When the neutral Pd vacancy (V_Pd) in MoPd12 (space group Im-3) (palladium-rich, 26 atoms/cell) is calculated with vdW-DF-C09 (remark: doubtful: it includes the strain energy of another functional's geometry), the formation energy E_f is 1.80 eV.
We ran optB88-vdW on a neutral native Ge interstitial (Ge_i) in Sn7Ge4Si (space group P3m1) (36-site supercell, all Δμ = 0 relative to the elemental phases) and found that its formation energy E_f is 2.20 eV.
When the neutral Cu vacancy (V_Cu) in Ru2CuO6 (space group P4_2/mnm) (36-site supercell, all Δμ = 0 relative to the elemental phases) is calculated with GAM (remark: doubtful: it includes the strain energy of another functional's geometry), the formation energy E_f is 1.61 eV.
We ran LDA on the neutral La vacancy (V_La) in LaNb2Al4 (space group I4/mmm) (28-site supercell, all Δμ = 0 relative to the elemental phases) (remark: doubtful: it includes the strain energy of another functional's geometry) and found that its formation energy E_f is 3.10 eV.
When the neutral Sc vacancy (V_Sc) (site 2 of 2) in ScGeSbTe4 (space group Cm) (42-site supercell, all Δμ = 0 relative to the elemental phases) is calculated with r2SCAN+SOC (remark: doubtful: it includes the strain energy of another functional's geometry), the formation energy E_f is 4.49 eV.
When the neutral Mn vacancy (V_Mn) (6-fold site) in Mn3Al2B2 (space group Cmmm) (35-site supercell, all Δμ = 0 relative to the elemental phases) is calculated with PET-OMat-S (machine-learned potential), the formation energy E_f is 1.45 eV.
When the neutral I vacancy (V_I) in a sheet of Sc2S2BrI (36-site supercell, all Δμ = 0 relative to the elemental phases) is calculated with HSE06 (remark: doubtful: it includes the strain energy of another functional's geometry), the formation energy E_f is 2.85 eV.
When neutral antisite Cu on the La sublattice (Cu_La) in LaCu2GeSi (space group I4mm) (25-site supercell, all Δμ = 0 relative to the elemental phases) is calculated with r²SCAN, the formation energy E_f is 5.03 eV.
We ran LDA on a neutral native Sc interstitial (Sc_i) in ScMnAsO (space group P4/nmm) (32-site supercell, all Δμ = 0 relative to the elemental phases) (remark: doubtful: it includes the strain energy of another functional's geometry) and found that its formation energy E_f is 0.22 eV.
When the neutral As vacancy (V_As) in KAs4O6Br (space group P6/mmm) (36-site supercell, all Δμ = 0 relative to the elemental phases) is calculated with PBEsol (remark: doubtful: the cell isn't fully relaxed), the formation energy E_f is 6.13 eV.
We ran LDA on neutral antisite Ti on the Ru sublattice (Ti_Ru) in TiRuAl2 (space group F-43m) (32-site supercell, all Δμ = 0 relative to the elemental phases) (remark: doubtful: it includes the strain energy of another functional's geometry) and found that its formation energy E_f is 2.39 eV.
We ran r2SCAN+D3(BJ) on a neutral Cu interstitial in Ga2Al4N3P3 (space group P3m1) (48-atom cell, from the pure elements) (remark: doubtful) and found that its formation energy E_f is 2.24 eV.
We ran OFR2 on neutral antisite Au on the Ni sublattice (Au_Ni) in NiAu4Cu2 (space group I4/mmm) (28-site supercell, all Δμ = 0 relative to the elemental phases) (remark: doubtful: it includes the strain energy of another functional's geometry) and found that its formation energy E_f is 0.06 eV.
When a neutral In vacancy (next to 1 In, 2 S and 1 Se) in a sheet of In2SeS (32-atom cell, from the pure elements) is calculated with PBEsol, the formation energy E_f is 2.72 eV.
We ran HSE06 on the neutral Hg vacancy (V_Hg) in HgMnO3 (space group R-3) (40-site supercell, all Δμ = 0 relative to the elemental phases) (remark: doubtful: it includes the strain energy of another functional's geometry) and found that its formation energy E_f is 3.55 eV.
We ran PET-OMat-S (machine-learned potential) on the neutral Co vacancy (V_Co) (next to 12 Co) in TiCo7 (space group Fm-3m) (titanium-rich, 32 atoms/cell) and found that its formation energy E_f is 2.16 eV.